Ag5 Mg1 Sr6 (space group Immm) | DFT (r2SCAN) | Ag 4d PDOS per atom integrated over occupied states 9.9 | Ag 4d-band center vs. EF (occupied states) -4.84 eV
Br5 Cs3 Cu2 (space group Pnma) | r2SCAN+rVV10 | Cs 5p PDOS per atom integrated over occupied states 6.0 | normalized first moment of the occupied Cs 5p projected density of states about the VBM -8.28 eV | Cu 3d PDOS per atom integrated over occupied states 9.9 | normalized first moment of the occupied Cu 3d projected density of states about the VBM -0.95 eV | Br 4p PDOS per atom integrated over occupied states 5.7 | normalized first moment of the occupied Br 4p projected density of states about the VBM -3.01 eV
C26H29NO6 (space group P1) | r2SCAN+rVV10 | C 2p PDOS per atom integrated over occupied states 2.8 | normalized first moment of the occupied C 2p projected density of states about the VBM -5.34 eV | H 1s PDOS per atom integrated over occupied states 0.6 | normalized first moment of the occupied H 1s projected density of states about the VBM -6.06 eV | O 2p PDOS per atom integrated over occupied states 4.7 | normalized first moment of the occupied O 2p projected density of states about the VBM -4.21 eV
Ge3 Mn1 Y1 (space group P6_3/mmc) | DFT (r2SCAN) | Ge 4p PDOS per atom integrated over occupied states 2.9 | Ge 4p-band center vs. EF (occupied states) -3.80 eV
Ac1 Mo1 N3 (space group C2/c) | DFT (r2SCAN) | Ac 6d PDOS per atom integrated over occupied states 1.3 | normalized first moment of the occupied Ac 6d projected density of states about the VBM -2.26 eV | Ac 5f PDOS per atom integrated over occupied states 0.5 | normalized first moment of the occupied Ac 5f projected density of states about the VBM -1.71 eV | Mo 4d PDOS per atom integrated over occupied states 4.0 | normalized first moment of the occupied Mo 4d projected density of states about the VBM -3.35 eV
Br6 Rb1 Tc1 Tl1 (space group C2/c) | r2SCAN+rVV10 | Rb 4p PDOS per atom integrated over occupied states 6.0 | normalized first moment of the occupied Rb 4p projected density of states about the VBM -9.80 eV | Tl 6s PDOS per atom integrated over occupied states 2.0 | normalized first moment of the occupied Tl 6s projected density of states about the VBM -3.45 eV | Tl 6p PDOS per atom integrated over occupied states 0.8 | Tc 4d PDOS per atom integrated over occupied states 5.3
Au1 Ba4 (space group Cm) | DFT (r2SCAN) | Ba 5p PDOS per atom integrated over occupied states 6.0 | Ba 5p-band center vs. EF (occupied states) -14.62 eV | Au 5d PDOS per atom integrated over occupied states 9.8 | Au 5d-band center vs. EF (occupied states) -4.49 eV
Ga1 I4 Tl1 (space group P2_1/c) | r2SCAN+rVV10 | Tl 6s PDOS per atom integrated over occupied states 2.0 | normalized first moment of the occupied Tl 6s projected density of states about the VBM -3.77 eV | Tl 6p PDOS per atom integrated over occupied states 0.9 | Ga 4s PDOS per atom integrated over occupied states 1.1 | normalized first moment of the occupied Ga 4s projected density of states about the VBM -6.79 eV | Ga 4p PDOS per atom integrated over occupied states 1.8
Au1 Ca6 Pd3 (space group P2_1/m) | DFT (r2SCAN) | Pd 4d PDOS per atom integrated over occupied states 9.7 | Pd 4d-band center vs. EF (occupied states) -2.86 eV | Au 5d PDOS per atom integrated over occupied states 9.8 | Au 5d-band center vs. EF (occupied states) -4.89 eV
Ag1 Cr4 Fe1 Se8 (space group F-43m) | DFT (r2SCAN) | Ag 4d PDOS per atom integrated over occupied states 9.8 | normalized first moment of the occupied Ag 4d projected density of states about the VBM -3.91 eV | Fe 3d PDOS per atom integrated over occupied states 6.2 | normalized first moment of the occupied Fe 3d projected density of states about the VBM -4.36 eV | Cr 3d PDOS per atom integrated over occupied states 4.7 | normalized first moment of the occupied Cr 3d projected density of states about the VBM -2.29 eV
In3 Rh1 Y2 (space group Pmm2) | DFT (r2SCAN) | In 5p PDOS per atom integrated over occupied states 2.2 | In 5p-band center vs. EF (occupied states) -2.64 eV
Br6 Cs2 Ga1 Y1 (space group P2_1/c) | r2SCAN+rVV10 | Br 4p PDOS per atom integrated over occupied states 5.5 | normalized first moment of the occupied Br 4p projected density of states about the VBM -2.16 eV
Ag1 Bi1 La1 O1 (space group P4/nmm) | DFT (r2SCAN) | La 5d PDOS per atom integrated over occupied states 1.3 | La 5d-band center vs. EF (occupied states) -4.22 eV | La 4f PDOS per atom integrated over occupied states 0.2 | La 4f-band center vs. EF (occupied states) -3.46 eV | Ag 4d PDOS per atom integrated over occupied states 9.9 | Ag 4d-band center vs. EF (occupied states) -4.55 eV
C6H6N2O4 (space group Pc) | r2SCAN+rVV10 | N 2p PDOS per atom integrated over occupied states 3.6 | normalized first moment of the occupied N 2p projected density of states about the VBM -5.99 eV
Na2 Sr2 Tl1 (space group I4/mmm) | DFT (r2SCAN) | Tl 6s PDOS per atom integrated over occupied states 1.8 | Tl 6s-band center vs. EF (occupied states) -6.58 eV | Tl 6p PDOS per atom integrated over occupied states 3.0 | Tl 6p-band center vs. EF (occupied states) -1.19 eV
B2 calcium monotelluride | r2SCAN+rVV10 | Te 5s PDOS per atom integrated over occupied states 1.9 | normalized first moment of the occupied Te 5s projected density of states about the VBM -11.22 eV | Te 5p PDOS per atom integrated over occupied states 5.3 | normalized first moment of the occupied Te 5p projected density of states about the VBM -2.82 eV
Ge3 Rh2 Sc3 (space group Cmcm) | DFT (r2SCAN) | Ge 4p PDOS per atom integrated over occupied states 3.1 | Ge 4p-band center vs. EF (occupied states) -3.26 eV
C3H15Cl3MnNO3P (space group P2_1) | r2SCAN+rVV10 | N 2p PDOS per atom integrated over occupied states 3.7 | normalized first moment of the occupied N 2p projected density of states about the VBM -9.04 eV | H 1s PDOS per atom integrated over occupied states 0.5 | normalized first moment of the occupied H 1s projected density of states about the VBM -6.83 eV | Mn 3d PDOS per atom integrated over occupied states 5.2 | normalized first moment of the occupied Mn 3d projected density of states about the VBM -1.63 eV
O12 P3 Sn2 Tl1 (space group R-3c) | DFT (r2SCAN) | Sn 5p PDOS per atom integrated over occupied states 0.9 | normalized first moment of the occupied Sn 5p projected density of states about the VBM -5.97 eV | P 3p PDOS per atom integrated over occupied states 1.1 | normalized first moment of the occupied P 3p projected density of states about the VBM -5.27 eV | O 2p PDOS per atom integrated over occupied states 5.1 | normalized first moment of the occupied O 2p projected density of states about the VBM -2.90 eV
Ge4 Mn1 Ni3 Sr2 (space group P-4m2) | DFT (r2SCAN) | Ge 4p PDOS per atom integrated over occupied states 3.3 | Ge 4p-band center vs. EF (occupied states) -2.83 eV
K4Y3USe8 (space group R-3m) | r2SCAN+rVV10 | K 3p PDOS per atom integrated over occupied states 6.0 | normalized first moment of the occupied K 3p projected density of states about the VBM -15.09 eV | Y 4d PDOS per atom integrated over occupied states 1.7 | U 6d PDOS per atom integrated over occupied states 2.0 | U 5f PDOS per atom integrated over occupied states 3.1 | normalized first moment of the occupied U 5f projected density of states about the VBM -0.49 eV
Co3 Ga2 Ho1 (space group P6/mmm) | DFT (r2SCAN) | Ga 4p PDOS per atom integrated over occupied states 2.5 | Ga 4p-band center vs. EF (occupied states) -3.69 eV
Ca4 P4 Si1 (space group P4_2/nmc) | DFT (r2SCAN) | Si 3p PDOS per atom integrated over occupied states 2.6 | P 3p PDOS per atom integrated over occupied states 4.6 | normalized first moment of the occupied P 3p projected density of states about the VBM -1.72 eV
La4 Rh1 Se1 Te2 (space group P2/m) | r2SCAN+rVV10 | La 5d PDOS per atom integrated over occupied states 2.1 | La 5d-band center vs. EF (occupied states) -2.63 eV | La 4f PDOS per atom integrated over occupied states 0.2 | La 4f-band center vs. EF (occupied states) -2.27 eV | Rh 4d PDOS per atom integrated over occupied states 8.3 | Rh 4d-band center vs. EF (occupied states) -2.44 eV
C12H8Cu3N14O6 (space group P-1) | r2SCAN+rVV10 | N 2p PDOS per atom integrated over occupied states 3.1 | normalized first moment of the occupied N 2p projected density of states about the VBM -5.55 eV | H 1s PDOS per atom integrated over occupied states 0.7 | normalized first moment of the occupied H 1s projected density of states about the VBM -6.38 eV
C8H7N9O8 (space group P-1) | r2SCAN+rVV10 | N 2p PDOS per atom integrated over occupied states 2.5 | normalized first moment of the occupied N 2p projected density of states about the VBM -5.41 eV
C4 Hf3 Zr1 (space group Pm-3m) | DFT (r2SCAN) | Hf 5d PDOS per atom integrated over occupied states 2.7 | Zr 4d PDOS per atom integrated over occupied states 2.8 | C 2p PDOS per atom integrated over occupied states 3.3 | C 2p-band center vs. EF (occupied states) -2.76 eV
La1 Mg2 Mn1 N4 (space group Pmn2_1) | DFT (r2SCAN) | La 5d PDOS per atom integrated over occupied states 1.5 | normalized first moment of the occupied La 5d projected density of states about the VBM -3.29 eV | La 4f PDOS per atom integrated over occupied states 0.2 | normalized first moment of the occupied La 4f projected density of states about the VBM -2.38 eV | Mn 3d PDOS per atom integrated over occupied states 5.0 | normalized first moment of the occupied Mn 3d projected density of states about the VBM -3.83 eV
Al4 Ti4 Zn1 (space group I4/mmm) | DFT (r2SCAN) | Ti 3d PDOS per atom integrated over occupied states 3.0 | Ti 3d-band center vs. EF (occupied states) -1.37 eV | Zn 3d PDOS per atom integrated over occupied states 9.9 | Zn 3d-band center vs. EF (occupied states) -7.60 eV | Al 3p PDOS per atom integrated over occupied states 2.5 | Al 3p-band center vs. EF (occupied states) -3.30 eV
In3 Mn2 Zr3 (space group P-62m) | DFT (r2SCAN) | Zr 4d PDOS per atom integrated over occupied states 3.2 | Zr 4d-band center vs. EF (occupied states) -1.77 eV | Mn 3d PDOS per atom integrated over occupied states 5.6 | Mn 3d-band center vs. EF (occupied states) -2.60 eV | In 5s PDOS per atom integrated over occupied states 1.1 | In 5s-band center vs. EF (occupied states) -6.05 eV
Au1 Cl5 Fe1 (space group P-1) | r2SCAN+U+rVV10 | Fe 3d PDOS per atom integrated over occupied states 5.9 | Fe 3d-band center vs. EF (occupied states) -6.68 eV | Au 5d PDOS per atom integrated over occupied states 9.3 | Au 5d-band center vs. EF (occupied states) -3.78 eV | Cl 3p PDOS per atom integrated over occupied states 5.4 | Cl 3p-band center vs. EF (occupied states) -3.12 eV
Na2GaPaS5 (space group Cmc21) | r2SCAN+rVV10 | S 3p PDOS per atom integrated over occupied states 4.6 | normalized first moment of the occupied S 3p projected density of states about the VBM -2.09 eV